r2SCAN+rVV10 predicts that the reaction MoCl5 → MoCl4* + Cl* at a full inhibitor layer of benzenethiol (bound by PhSH + OH* → C6H5S* + H2O; 2.7 per nm²), less one molecule per cell, on amorphous Al2O3 surface with an OH density of 7.2 nm⁻² (simulation cell cross-section 1.11 nm²) (remark: one patch of a glass that a learned potential made; the slab has a lower form) has a transition-state Bader charge of the reacting Al atom of 2.59 e, a transition-state Bader charge of the reacting O atom of -1.45 e, a transition-state Bader charge of the reacting Mo atom of 1.92 e and a transition-state Bader charge of the reacting Cl atom of -0.74 e.